DFT results

We ran r²SCAN+D3(BJ)+SOC on AgAl(1 0 0) [#129] (7.1 Å film) and found that its work function φ is 4.03 eV. We ran EAM (force field) on FeCo₃Ni₃ [#176] and found that its isotropic shear modulus μ (Hill approximation) is 63.77 GPa, its VRH Young's modulus is 169.6 GPa, its C11 is 266.0 GPa, its C12 is 150.3 GPa, its C13 is 91.38 GPa and its C33 is 294.7 GPa.